{"compound": "Pb2Cd2S3Te", "space_group": "Cm, No. 8", "system": "[010] axis strained uniaxially by -0.8%", "method": "HSE06", "lattice constant a [Å]": 13.65, "lattice constant b [Å]": 4.005, "lattice constant c [Å]": 7.721, "density [g/cm³]": 6.825, "mean distance to the nearest neighbour [Å]": 2.716, "shortest distance from Te to its first shell of neighbours [Å]": 2.883}
{"compound": "AgIn2PSe2", "space_group": "I-4m2, No. 119", "system": "biaxial ε_∥ = -0.5%, (001) plane", "method": "HSE06", "lattice constant a [Å]": 4.183, "lattice constant c [Å]": 18.71, "density [g/cm³]": 5.340, "mean distance to the nearest neighbour [Å]": 2.591, "shortest distance from P to its first shell of neighbours [Å]": 2.553, "longest distance from P to its first shell of neighbours [Å]": 2.553}
{"compound": "GaAlAsSb", "space_group": "P3m1, No. 156", "method": "r2SCAN", "lattice constant a [Å]": 4.163, "lattice constant c [Å]": 6.881, "density [g/cm³]": 4.717, "mean distance to the nearest neighbour [Å]": 2.514, "shortest distance from Sb to its first shell of neighbours [Å]": 2.598, "longest distance from Sb to its first shell of neighbours [Å]": 2.682}
{"compound": "Hf3SSeTe4", "space_group": "P3m1, No. 156", "method": "rVV10", "lattice constant a [Å]": 3.906, "lattice constant c [Å]": 19.71, "density [g/cm³]": 7.376, "mean distance to the nearest neighbour [Å]": 2.794}